Simulation summary

| Compound | Case | Functional | Remark | Result |
|---|---|---|---|---|
| clean TiN(100) surface | reaction [C2H5S]* + MoCl5 → Cl* + [C2H5S]MoCl4* at a full inhibitor layer of diethyl disulfide (bound by Et2S2 → 2 C2H5S*; 2.8 per nm²), less one molecule per cell,, 1.78 nm² cell | rev-vdW-DF2//r2SCAN+rVV10 | not checked against measurements; in the adsorbed product the ligand only bridges to the surface | reaction energy with the products still adsorbed, referenced to the separated reactants -3.14 eV |
| a-HfO2 slab with 6.7 surface OH per nm² | reaction O-H* + Y(MeCp)3 → O-Y(MeCp)2* + MeCpH (Y(MeCp)3 = tris(methylcyclopentadienyl)yttrium), 1.19 nm² cell | ωB97M-V//r2SCAN+rVV10 | not checked against measurements; one patch of a glass that a learned potential made; the gaseous product is hardly bound there | reaction energy with the products still adsorbed, referenced to the separated reactants -1.32 eV |
| pristine Cu(111) | reaction HfCl4 → HfCl3* + Cl* at a full inhibitor layer of CF3C2H4SH (bound by CF3C2H4SH → C3H4SF3* + ½ H2; 6.1 per nm²), 1.48 nm² cell | optB88-vdW//r2SCAN+rVV10 | not checked against measurements; a surface atom is drawn up, over an unknown barrier | reaction energy with the products still adsorbed, referenced to the separated reactants 2.34 eV |
| bare cubic TaN(100), distorted | reaction Ru(EtCp)(dmpd) → Ru(EtCp)* + dmpd* (Ru(EtCp)(dmpd) = (2,4-dimethylpentadienyl)(ethylcyclopentadienyl)ruthenium), 1.54 nm² cell | r2SCAN+rVV10 | not checked against measurements; the ideal slab's distortion is peculiar to this cell | reaction energy with the products still adsorbed, referenced to the separated reactants -4.04 eV |
| methylated a-SiO2 representing SiOCH, with surface densities of 2.8 nm⁻² for Si-CH3 and 1.4 nm⁻² for OH | reaction O-H* + Co(iPr-amd)2 → O-Co(iPr-amd)* + HiPr-amd (Co(iPr-amd)2 = bis(N,N'-diisopropylacetamidinato)cobalt) at a full inhibitor layer of (dimethylamino)trimethylsilane (bound by SiMe3(NMe2) + H* → SiC3H9* + C2H7N; 0.7 per nm²), 1.45 nm² cell | HSE06-D3(BJ)//r2SCAN+rVV10 | not checked against measurements; one patch of a glass that a learned potential made; the slab may have a lower form | ΔE_rxn (separated reactants → separated products) 0.34 eV |
| 4H-SiC(0001), with one OH on each top Si atom | reaction O-H* + Hf(MeCp)2Me(OMe) → O-Hf(MeCp)2(OMe)* + CH4 (Hf(MeCp)2Me(OMe) = methoxo(methyl)bis(methylcyclopentadienyl)hafnium), 0.98 nm² cell | optB88-vdW//r2SCAN+rVV10 | not checked against measurements; on the hexagonally stacked one of this polytype's two terraces | reaction energy with the products still adsorbed, referenced to the separated reactants -1.50 eV; ΔE_rxn (separated reactants → separated products) -1.23 eV; overall energy change from isolated reactants to isolated products (with annealing of the surface) -1.79 eV; product desorption energy 0.26 eV |
| a-Al2O3 slab with 7.2 surface OH per nm² | reaction C8H11O2Si* + H* → C6H6 + C2H6O2Si* at a full inhibitor layer of trimethoxy(phenyl)silane (bound by SiPh(OMe)3 + H* → SiC8H11O2* + CH4O; 1.8 per nm²), 1.11 nm² cell | optB88-vdW//r2SCAN+rVV10 | r2SCAN+rVV10 missed its lab check on layers' densities and losses; one patch of a glass that a learned potential made; the gaseous product is hardly bound there; the slab has a lower form | reaction energy excluding product desorption 1.26 eV |
| H/Si(110) (1 H on each first-layer Si) | reaction Si-H* + Hf(MeCp)2Me(OMe) → Si-Me* + HfH(MeCp)2(OMe) (Hf(MeCp)2Me(OMe) = methoxo(methyl)bis(methylcyclopentadienyl)hafnium), 1.25 nm² cell | rev-vdW-DF2//r2SCAN+rVV10 | not checked against measurements | reaction energy with the products still adsorbed, referenced to the separated reactants -0.89 eV; ΔE_rxn (separated reactants → separated products) -0.22 eV; product desorption energy 0.67 eV |
| pristine Pt(111) | reaction Ru(tmm)(CO)3 → C7H5O3Ru* + H* (by C-H scission; Ru(tmm)(CO)3 = tricarbonyl(trimethylenemethane)ruthenium) at a full inhibitor layer of acetic acid (bound by AcOH → C2H3O2* + ½ H2; 7.2 per nm²), less one molecule per cell,, 1.67 nm² cell | optB88-vdW//r2SCAN+rVV10 | not checked against measurements | reaction energy with the products still adsorbed, referenced to the separated reactants 1.30 eV |
| W-terminated WC(0001), bare | reaction Ru(tmm)(CO)3 → Ru(tmm)(CO)2* + CO* (Ru(tmm)(CO)3 = tricarbonyl(trimethylenemethane)ruthenium), 0.88 nm² cell | rev-vdW-DF2//r2SCAN+rVV10 | not checked against measurements | reaction energy with the products still adsorbed, referenced to the separated reactants -5.56 eV |
| pristine W(110) | reaction C4H9S* + H2 → BuSH + H* at a full inhibitor layer of butanethiol (bound by BuSH → C4H9S* + ½ H2; 6.1 per nm²), 1.48 nm² cell | optB88-vdW//r2SCAN+rVV10 | r2SCAN+rVV10 missed its lab check on layers' densities and losses | reaction energy with the products still adsorbed, referenced to the separated reactants 0.73 eV; ΔE_rxn (separated reactants → separated products) 2.34 eV; product desorption energy 1.61 eV |
| Si0.5Ge0.5(100) with OH on each dimer's Si and H on its Ge, on alternate sides of the row | reaction O-H* + MoF6 → O-MoF5* + HF, 1.22 nm² cell | HSE06-D3(BJ)//r2SCAN+rVV10 | not checked against measurements; its electronic state is in doubt; one random arrangement of the alloy | reaction energy with the products still adsorbed, referenced to the separated reactants -1.22 eV; product desorption energy 0.22 eV |
| amorphous MoO3 surface bearing 4.1 OH groups per square nanometer, a model of the native oxide on Mo metal | reaction Ru(EtCp)2 → C14H17Ru* + H* (by C-H scission; Ru(EtCp)2 = bis(ethylcyclopentadienyl)ruthenium) at a full inhibitor layer of 3-hexyne (bound by hexyne + H* → C6H11*; 2.7 per nm²), 1.46 nm² cell | optB88-vdW//r2SCAN+rVV10 | not checked against measurements; one patch of a glass that a learned potential made | reaction energy with the products still adsorbed, referenced to the separated reactants -0.18 eV |
| pristine Co(0001) | reaction Ru(chd)(CO)3 → Ru(chd)(CO)2* + CO* (Ru(chd)(CO)3 = tricarbonyl(1,3-cyclohexadiene)ruthenium), 0.84 nm² cell | optB88-vdW//r2SCAN+rVV10 | not checked against measurements; a structure isn't fully relaxed | ΔE_rxn (separated reactants → adsorbed products, surface annealed) -3.10 eV |
| wurtzite CoO(0001) with 5.7 bridging OH per nm² (a model of native cobalt oxide) | reaction Ru(tmm)(CO)3 → Ru(tmm)(CO)2* + CO (Ru(tmm)(CO)3 = tricarbonyl(trimethylenemethane)ruthenium) at a full inhibitor layer of 3-hexyne (bound by hexyne + H* → C6H11*; 2.8 per nm²), less one molecule per cell,, 1.40 nm² cell | optB88-vdW//r2SCAN+rVV10 | not checked against measurements; this method nearly closes the oxide's gap | reaction energy with the products still adsorbed, referenced to the separated reactants 0.28 eV; ΔE_rxn (separated reactants → separated products) 0.28 eV |
| a-TiO2 slab with 4.1 surface OH per nm² | reaction Mo(C6H6)2 → Mo(C6H6)* + C6H6, 1.46 nm² cell | rev-vdW-DF2//r2SCAN+rVV10 | not checked against measurements; a structure isn't fully relaxed; one patch of a glass that a learned potential made | ΔE_rxn (separated reactants → separated products) 0.31 eV |
| amorphous Ta2O5 with 4.7 OH per nm² | reaction Mo(MeCp)(CO)2(NO) → Mo(MeCp)(CO)(NO)* + CO (Mo(MeCp)(CO)2(NO) = dicarbonyl(methylcyclopentadienyl)(nitrosyl)molybdenum), 1.27 nm² cell | rev-vdW-DF2//r2SCAN+rVV10 | not checked against measurements; one patch of a glass that a learned potential made; other bonds change too; the slab has a lower form | reaction energy with the products still adsorbed, referenced to the separated reactants 0.12 eV; ΔE_rxn (separated reactants → separated products) 0.31 eV; product desorption energy 0.19 eV |
| Ru(0001), with a quarter layer of O in hcp hollows (2×2) | reaction HfCp(NMe2)3 → C11H22HfN3* + H* (by C-H scission, on the surface's metal atoms; HfCp(NMe2)3 = (cyclopentadienyl)tris(dimethylamido)hafnium), 1.01 nm² cell | rev-vdW-DF2//r2SCAN+rVV10 | not checked against measurements | ΔE_rxn (separated reactants → adsorbed products, surface annealed) -1.91 eV |
| beta-Si3N4 (0001) with 6.0 OH and 6.0 NH groups per nm² | reaction O-[C4H12NSi]* + MoCl5 → O-MoCl4* + [C4H12NSi]Cl at a full inhibitor layer of bis(dimethylamino)dimethylsilane (bound by SiMe2(NMe2)2 + H* → SiC4H12N* + C2H7N; 2.0 per nm²), 1.50 nm² cell | rev-vdW-DF2//r2SCAN+rVV10 | not checked against measurements; the slab has a lower form | reaction energy with the products still adsorbed, referenced to the separated reactants 0.36 eV |
| hydroxylated hexagonal La2O3(0001), with 10.0 OH per nm² | reaction [C4H9S]* + MoO2Cl2 → Cl* + [C4H9S]MoO2Cl at a full inhibitor layer of butanethiol (bound by BuSH + OH* → C4H9S* + H2O; 5.8 per nm²), 1.20 nm² cell | r2SCAN+rVV10 | not checked against measurements; other bonds change too; the slab has a lower form; the surface has many forms, and lower ones may exist | ΔE_rxn (separated reactants → separated products) -0.24 eV |
| amorphous WO3 with an OH density of 4.1 nm⁻², as a model of native W oxide | reaction O-H* + HfCl4 → O-HfCl3* + HCl at a full inhibitor layer of trimethoxy(propyl)silane (bound by Si(nPr)(OMe)3 + H* → SiC5H13O2* + CH4O; 2.0 per nm²), less one molecule per cell,, 1.46 nm² cell | r2SCAN+rVV10 | not checked against measurements; one patch of a glass that a learned potential made; other bonds change too | reaction energy with the products still adsorbed, referenced to the separated reactants -0.84 eV; ΔE_rxn (separated reactants → separated products) -0.40 eV |
| pristine Rh(111) | reaction [C6H6N]* + MoO2Cl2 → Cl* + [C6H6N]MoO2Cl at a full inhibitor layer of aniline (bound by aniline → C6H6N* + ½ H2; 3.0 per nm²), 0.99 nm² cell | optB88-vdW//r2SCAN+rVV10 | not checked against measurements; its electronic state is in doubt; r2SCAN+rVV10's magnetism here may be an artefact | reaction energy with the products still adsorbed, referenced to the separated reactants -0.36 eV |